DFT results

DFT-r2SCAN run on HfCo2Ge2 (I4/mmm) finished: volume per atom = 14.2 Å3/atom
DFT-HSE06 run on SrCaSi (P-62m) finished: computed min. direct gap = 0.24 eV